First-principles data

Ba1 Nb2 O12 Sr2 Zr2 in #160; DFT (PBEsol) (remark: doubtful: the cell and its end members may not have kept one structure); mixing enthalpy with respect to R-3m Sr₃Zr₂Nb₂O₁₂ and R-3m Ba₃Zr₂Nb₂O₁₂ -1.266 meV atom⁻¹